DFT results

At the HISS level, an Al vacancy near the interface of a SiO2 layer on the polar faces of Al0.25Ga0.75N (IF 1, metal-face (0001) Al0.25Ga0.75N against SiO2, depth 5.9 Å in Al0.25Ga0.75N, NN: 4 N) (remark: one site in one model; a metastable level in HSE06; a broken-symmetry spin state; the same calculation in HSE06 missed its lab check) shows a (+1/0) charge transition level above the VBM of Al0.25Ga0.75N of 0.92 eV. According to r2SCAN meta-GGA, an interfacial N dangling bond backed by two Si and one Al, with F added, in Si3N4 on the polar faces of Al0.25Ga0.75N (interface 1, a-Si3N4 on the metal face of Al0.25Ga0.75N(0001), 1.1 Å into the Si3N4) (remark: one site in one model; one charge is only metastable; the glass itself may hold the carrier; a lower structure may be missing; the passivant doesn't stay bonded at the defect; the defect moves or rebonds away from this site; a nearby site is lower; a lower state of another sort isn't counted; the same calculation in HSE06 missed its lab check) has a (0/-1) charge transition level above the VBM of Al0.25Ga0.75N of 0.26 eV.